crystal; space group; system; functional; remark; result
PbGeBiAs; R3m; (10-10) plane strained biaxially by -0.75%; rev-vdW-DF2; -; "electronic density of states near the Fermi level (within about 0.2 eV) 0.361 states/eV per atom; ⟨v_F⟩ 9.578 10⁵ m/s; strain energy 0.969 meV atom⁻¹; mean in-plane stress σ_∥ (positive = tensile) -0.725 GPa"
CsCl-type MnPt; -; -; DFT-r2SCAN; "not the ground state; doubtful"; "electronic density of states near the Fermi level (within about 0.2 eV) 0.529 states/eV per atom; ⟨v_F⟩ 5.328 10⁵ m/s; DOS spin polarization near E_F -43.96 %"
Al3B2As3Sb2; R3m; at 4 GPa; DFT-PBE; -; electronic density of states near the Fermi level (within about 0.2 eV) 0.077 states/eV per atom
NbTaGe; P3m1; -; DFT (LDA); -; "electronic density of states near the Fermi level (within about 0.2 eV) 0.516 states/eV per atom; ⟨v_F⟩ 4.711 10⁵ m/s"